Calculated properties

GGA-PBEsol run on Mg2HfGeO6 (space group R3), at 4 GPa finished: unit-cell edge length a = 5.110 Å, c-axis lattice parameter = 13.66 Å, ρ = 6.382 g/cc, average nearest-neighbor distance = 1.944 Å, mean distance between the magnesium site and the 3 closest atoms = 2.022 Å
GGA-PBEsol run on InGa4AlN6 (space group Cm), +1% biaxial strain parallel to (010) finished: unit-cell edge length a = 12.02 Å, b = 3.200 Å, c-axis lattice parameter = 7.765 Å, ρ = 5.819 g/cc, average nearest-neighbor distance = 1.950 Å, shortest Ga–neighbor distance in the first coordination shell = 1.931 Å
PBE+U run on RbK2NiF6 (space group I4/m) finished: unit-cell edge length a = 6.179 Å, c-axis lattice parameter = 9.272 Å
GGA-PBEsol run on Fe2AgCo (space group Cmmm) (remark: doubtful) finished: unit-cell edge length a = 5.686 Å, b = 12.98 Å
GGA-PBEsol run on Mo2Te3S, two-dimensional (2D) nanosheet finished: unit-cell edge length a = 3.400 Å, b = 5.871 Å, average nearest-neighbor distance = 2.548 Å, out-of-plane distance between the outermost atoms = 3.745 Å
PBE+D3(BJ) run on NbW3S3Se5 (space group Cm), -1% uniaxial strain along [001] finished: unit-cell edge length a = 25.60 Å, b = 3.275 Å, c-axis lattice parameter = 5.599 Å, ρ = 8.219 g/cc, average nearest-neighbor distance = 2.466 Å, shortest S–neighbor distance in the first coordination shell = 2.405 Å
GGA-PBEsol run on AgAuIn2O4 (space group P-6m2) finished: unit-cell edge length a = 3.296 Å, c-axis lattice parameter = 12.45 Å, ρ = 8.486 g/cc, average nearest-neighbor distance = 2.081 Å
GGA-PBEsol run on Ca3Ag3P2As (space group P-6), uniaxial [1-100] strain of -3% finished: unit-cell edge length a = 6.844 Å, c-axis lattice parameter = 4.210 Å, ρ = 5.545 g/cc, average nearest-neighbor distance = 2.701 Å, shortest Ag–neighbor distance in the first coordination shell = 2.573 Å, first-shell Ag bond distance (max.) = 3.337 Å
GGA-PBEsol run on CdGeP2 (space group R3m), +3% biaxial strain in the (0001) plane finished: unit-cell edge length a = 4.131 Å, c-axis lattice parameter = 19.26 Å, ρ = 4.322 g/cc, average nearest-neighbor distance = 2.388 Å, shortest Ge–neighbor distance in the first coordination shell = 2.265 Å, first-shell Ge bond distance (max.) = 2.534 Å [measured: unstrained CdGeP2 (chalcopyrite, I-42d): density = 4.48 g/cm³]
GGA-PBEsol run on Al8NAs4Sb3 (space group P3m1) finished: unit-cell edge length a = 4.035 Å, c-axis lattice parameter = 26.65 Å, ρ = 3.955 g/cc, average nearest-neighbor distance = 2.411 Å, shortest Al–neighbor distance in the first coordination shell = 1.856 Å, first-shell Al bond distance (max.) = 2.678 Å
rVV10 run on Mo4Se3Te5 (space group Pm), +2% uniaxial strain along [010] finished: unit-cell edge length a = 6.242 Å, b = 3.534 Å, c-axis lattice parameter = 13.53 Å, ρ = 7.005 g/cc, average nearest-neighbor distance = 2.701 Å, shortest Te–neighbor distance in the first coordination shell = 2.738 Å
GGA-PBE run on ErSmTi2Fe22 (space group Cm) finished: unit-cell edge length a = 11.99 Å, b = 4.708 Å, c-axis lattice parameter = 11.99 Å, conventional-cell β = 90.40 degrees
r²SCAN run on KIn2CP (space group P4mm), -2.25% biaxial strain in the (110) plane finished: unit-cell edge length a = 4.273 Å, c-axis lattice parameter = 6.748 Å, ρ = 4.203 g/cc, average nearest-neighbor distance = 2.475 Å, shortest P–neighbor distance in the first coordination shell = 2.695 Å, first-shell P bond distance (max.) = 2.695 Å
GGA-PBEsol run on MnOTe (space group Imm2), +2% biaxial strain parallel to (001) finished: unit-cell edge length a = 7.018 Å, b = 7.018 Å, c-axis lattice parameter = 9.368 Å, ρ = 5.717 g/cc, average nearest-neighbor distance = 2.158 Å, shortest Te–neighbor distance in the first coordination shell = 2.676 Å [measured: unstrained MnOTe (phase not stated): density = 5.08 g/cm³ (powder)]
GGA-PBEsol run on Co3Cu (space group I4/mmm), -1.6% biaxial strain parallel to (110) finished: unit-cell edge length a = 3.503 Å, c-axis lattice parameter = 6.879 Å, ρ = 9.463 g/cc, average nearest-neighbor distance = 2.439 Å, shortest Co–neighbor distance in the first coordination shell = 2.439 Å, first-shell Co bond distance (max.) = 2.514 Å
GGA-PBE run on La2WMoN6 (space group Pmm2), at 10 GPa finished: unit-cell edge length a = 3.916 Å, b = 7.831 Å, c-axis lattice parameter = 4.095 Å, ρ = 8.485 g/cc, average nearest-neighbor distance = 2.034 Å, shortest Mo–neighbor distance in the first coordination shell = 1.792 Å